DFT results

Calculations on the neutral point defect V_Sr (next to 6 Pd and 2 Si) in Sr3Pd3Si (space group No. 2) (vs. pure elements, 28 atoms/cell) with DFT (r2SCAN) yield a formation energy of 2.30 eV.

With PET-MAD-S 1.6 (machine-learned potential), we obtain for the neutral point defect Se_Te in Zr3SSe4Te (space group No. 156) (vs. pure elements, 36 atoms/cell) (remark: doubtful: it includes the strain energy of another functional's geometry) a formation energy of -0.78 eV.

Calculations on a neutral vanadium-on-nickel antisite defect in VNi2Al (space group No. 123) (vs. pure elements, 32 atoms/cell) with DFT (LDA) (remark: doubtful: it includes the strain energy of another functional's geometry) yield a formation energy of 0.75 eV.

With DFT (PBEsol), we obtain for the neutral point defect Pt_In in Pt6CuIn (space group No. 123) (vs. pure elements, 32 atoms/cell) a formation energy of 1.25 eV.

Calculations on the neutral point defect V_Si (next to 4 Hf, 1 Nb and 4 Si) in HfTiNbSi6 (space group No. 8) (vs. pure elements, 36 atoms/cell) with DFT (PBEsol) yield a formation energy of 2.45 eV.

With hybrid DFT (HSE06), we obtain for the neutral point defect V_Ca in CaCoAsO4F (space group No. 15) (vs. pure elements, 32 atoms/cell) (remark: doubtful: it includes the strain energy of another functional's geometry) a formation energy of 9.24 eV.

Calculations on the neutral point defect V_Te (site 5 of 5) in Bi3SbSTe5 (space group No. 8) (vs. pure elements, 30 atoms/cell) with PBEsol+D3(BJ) (remark: doubtful: it includes the strain energy of another functional's geometry) yield a formation energy of 2.28 eV.

Calculations on the neutral point defect V_As (site 3 of 4) in ordered In0.25Ga0.75As (space group No. 6) (vs. pure elements, 32 atoms/cell) with hybrid DFT (HSE06) (remark: doubtful: it includes the strain energy of another functional's geometry) yield a formation energy of 3.10 eV.

With DFT (PBEsol), we obtain for a neutral Li interstitial in MgCuSb (space group Cmc21) (24-atom cell, from the pure elements) a formation energy of 0.22 eV.

With DFT (r2SCAN), we obtain for the neutral point defect In_Sb (site 2 of 5) in In3Al3PSb5 (space group No. 156) (vs. pure elements, 36 atoms/cell) (remark: doubtful) a formation energy of 2.05 eV.

Calculations on the neutral point defect V_Al (site 1 of 3) in La2Au3AgAl4 (space group No. 115) (vs. pure elements, 30 atoms/cell) with DFT (r2SCAN) yield a formation energy of 2.08 eV.

With r2SCAN+rVV10, we obtain for the neutral point defect V_N (site 4 of 8) in ordered Sc0.125Ga0.125Al0.75N (space group No. 6) (vs. pure elements, 32 atoms/cell) a formation energy of 4.94 eV.

With BEEF-vdW, we obtain for the neutral point defect C_i in MgAu6Zn5 (space group No. 12) (vs. pure elements, 24 atoms/cell) (remark: doubtful: it includes the strain energy of another functional's geometry) a formation energy of 4.31 eV.

With MACE-MPA-0 (machine-learned potential), we obtain for the neutral point defect V_Ba in Ba2IrO4 (space group No. 123) (vs. pure elements, 28 atoms/cell) (remark: not the ground state) a formation energy of 5.24 eV.

With DFT (PBEsol), we obtain for the neutral point defect Pt_Cu in Pt3Cu2 (space group No. 166) (supercell of 35 atoms, under copper-rich conditions) a formation energy of 0.42 eV.

With hybrid DFT (HSE06), we obtain for a neutral Zn vacancy (site 4 of 8) in Zn2SeTe (space group P3m1) (48-atom cell, from the pure elements) (remark: doubtful: it includes the strain energy of another functional's geometry) a formation energy of 4.20 eV.

Calculations on the neutral point defect Se_i in W2TiMoSe8 (space group No. 25) (vs. pure elements, 24 atoms/cell) with MS-PBEl (remark: doubtful: it includes the strain energy of another functional's geometry) yield a formation energy of 2.96 eV.

Calculations on the neutral point defect V_Sc in ordered ScP0.5As0.5 (space group No. 194) (vs. pure elements, 32 atoms/cell) with DFT (r2SCAN) yield a formation energy of 6.10 eV.

Calculations on the neutral point defect Ge_Rh in ordered Ba0.5Ca0.5RhGe (space group No. 99) (vs. pure elements, 24 atoms/cell) with DFT (r2SCAN) yield a formation energy of 2.26 eV.

Calculations on the neutral point defect H_i in GaAl5P3As3 (space group No. 6) (vs. pure elements, 24 atoms/cell) with mBEEF (remark: doubtful: it includes the strain energy of another functional's geometry) yield a formation energy of 1.96 eV.

Calculations on the neutral point defect V_Si in ordered SnGe0.5Si1.5N4 (space group No. 160) (vs. pure elements, 28 atoms/cell) with hybrid DFT (HSE06) (remark: doubtful: it includes the strain energy of another functional's geometry) yield a formation energy of 9.90 eV.

With PET-MAD-S 1.6 (machine-learned potential), we obtain for the neutral point defect Zn_Cd in CdZn2Se3 (space group No. 119) (vs. pure elements, 30 atoms/cell) a formation energy of -0.20 eV.

With DFT (PBEsol), we obtain for a neutral Pd vacancy (site 2 of 3) in Pd5In6 (space group C2/m) (33-atom cell, Pd-rich) a formation energy of 1.10 eV.

With PBEsol+D3, we obtain for a neutral As-on-Al antisite (site 2 of 2) in AlBAs2 (space group R3m) (72-atom cell, from the pure elements) (remark: doubtful: it includes the strain energy of another functional's geometry) a formation energy of 2.03 eV.

With DFT (PBEsol), we obtain for the neutral point defect V_Se (next to 1 Cd and 3 Zn) in ordered Cd0.125Hg0.125Zn0.75Se (space group No. 111) (vs. pure elements, 32 atoms/cell) a formation energy of 2.96 eV.

With SevenNet-0 (machine-learned potential), we obtain for a neutral Sr interstitial in Sr2AuAg3Al4 (space group P-4m2) (30-atom cell, from the pure elements) a formation energy of 2.15 eV.

With DFT (LDA), we obtain for the neutral point defect V_In (site 5 of 5) in ordered InP0.8Sb0.2 (space group No. 8) (vs. pure elements, 30 atoms/cell) (remark: doubtful: it includes the strain energy of another functional's geometry) a formation energy of 4.14 eV.

Calculations on the neutral point defect Pt_Pd (site 3 of 5) in PtPd12Bi3 (space group No. 123) (vs. pure elements, 32 atoms/cell) with DFT (r2SCAN) yield a formation energy of 0.33 eV.

With DFT (r2SCAN), we obtain for the neutral point defect V_Ga (site 4 of 6) in Ga6N5Sb (space group No. 6) (vs. pure elements, 24 atoms/cell) a formation energy of 4.00 eV.

With hybrid DFT (HSE06), we obtain for a neutral Sn vacancy in RuRhZnSn (space group F-43m) (32-atom cell, from the pure elements) (remark: doubtful: it includes the strain energy of another functional's geometry) a formation energy of 5.05 eV.

Calculations on the neutral point defect B_i in trititanium aluminide (space group No. 139) (supercell of 36 atoms, under titanium-rich conditions) with DFT (PBEsol) yield a formation energy of -0.01 eV.

Calculations on the neutral point defect V_Te (site 4 of 5) in ordered Cd0.8Hg0.2Te (space group No. 8) (vs. pure elements, 30 atoms/cell) with DFT (r2SCAN) yield a formation energy of 1.95 eV.